Simulation summary

the sodium nickel fluoride Na₂NiF₆ (space group Fm3̄m) was studied in DFT (r2SCAN), where its heat of formation equals -2.4 eV/atom.